First-principles data

Al2 Sn1 Te1 (I-42d), neutral missing Sn atom (V<sub>Sn</sub>), 32-atom cell, from the pure elements; PET-OMat-S+D3(BJ) (machine-learned potential); defect formation energy: 2.11 eV
Cu2 Ge1 S2 Se2 Zn1 (Fmm2), neutral missing S atom (V<sub>S</sub>), 32-atom cell, from the pure elements; HSE06 (remark: doubtful: it includes the strain energy of another functional's geometry); defect formation energy: 2.28 eV
Ni7 Sn8 (P2/m), neutral Sn self-interstitial (Sn<sub>i</sub>), 30-atom cell, Ni-rich; SOGGA (remark: doubtful: it includes the strain energy of another functional's geometry); defect formation energy: 2.17 eV
Ge1 O8 Si1 Sn2 (Imm2), neutral interstitial F atom (F<sub>i</sub>), 36-atom cell, from the pure elements; r2SCAN+D3(BJ)-ATM (remark: doubtful: it includes the strain energy of another functional's geometry); defect formation energy: 1.46 eV
C1 N1 Ti3 Zn1 (P-3m1), neutral missing N atom (V<sub>N</sub>), 48-atom cell, from the pure elements; vdW-DF2 (remark: doubtful: it includes the strain energy of another functional's geometry); defect formation energy: 3.52 eV
PbBi3Fe3TiO12 (P1), neutral O vacancy (site 10 of 12), 40-atom cell, from the pure elements; PBEsol (remark: not the ground state); defect formation energy: 3.48 eV
Hf6Al2N (Fm-3m), neutral C interstitial, 36-atom cell, from the pure elements; r2SCAN+SOC (remark: doubtful: it includes the strain energy of another functional's geometry); defect formation energy: -0.86 eV
In1 La3 Sn3 (P-1), neutral missing In atom (V<sub>In</sub>), 28-atom cell, from the pure elements; HSE06 (remark: doubtful: it includes the strain energy of another functional's geometry); defect formation energy: 1.09 eV
Cd1 O2 Zn1 (Cmmm), neutral interstitial F atom (F<sub>i</sub>), 32-atom cell, from the pure elements; HSE06 (remark: doubtful: it includes the strain energy of another functional's geometry); defect formation energy: -0.29 eV
C3 Mo1 Nb1 Ta4 (P3m1), neutral missing Mo atom (V<sub>Mo</sub>), 36-atom cell, from the pure elements; OFR2 (remark: doubtful: it includes the strain energy of another functional's geometry); defect formation energy: 3.76 eV
Al1 F6 Mn1 Tl1 (P312), neutral interstitial O atom (O<sub>i</sub>), 27-atom cell, from the pure elements; r2SCAN; defect formation energy: 0.88 eV
Au2 Bi3 (P6<sub>3</sub>/mmc), neutral missing Bi atom (V<sub>Bi</sub>) (6-fold site), 30-atom cell, Au-rich; WC (remark: doubtful: it includes the strain energy of another functional's geometry); defect formation energy: 1.63 eV
Al1 Ge3 La2 Pt4 (P-4m2), neutral missing Pt atom (V<sub>Pt</sub>) (site 3 of 3), 30-atom cell, from the pure elements; PET-OMat-S (machine-learned potential); defect formation energy: 2.46 eV
Ge3 Hf1 Pd3 Sc2 (Amm2), neutral missing Ge atom (V<sub>Ge</sub>) (next to 2 Hf, 3 Pd and 4 Sc), 36-atom cell, from the pure elements; vdW-DF3-opt2 (remark: doubtful: it includes the strain energy of another functional's geometry); defect formation energy: 3.02 eV
Cu6MoO8 (Pm-3), neutral He interstitial, 30-atom cell, from the pure elements; PBEsol (remark: doubtful); defect formation energy: 0.23 eV
Si3 Sn1 (P1), neutral missing Sn atom (V<sub>Sn</sub>) (site 1 of 2), 32-atom cell, Sn-rich; r2SCAN; defect formation energy: 3.41 eV